First-principles data

[PBE] ordered Ga0.2Al0.8P (100) surface (space group No. 82), 4.4 Å thin film: mean NN distance = 2.309 Å, film thickness measured between the outermost atomic centers = 3.477 Å, minimum atomic pair distance r_min = 2.280 Å